Formula; Symmetry; Functional; Remark; Energy of mixing from CuSbSeTe and CuSbSTe in the R-3m structure [meV/atom]
Cu4Sb4Se3STe4; Pm; HSEsol; doubtful: it includes the strain energy of another functional's geometry; 0.399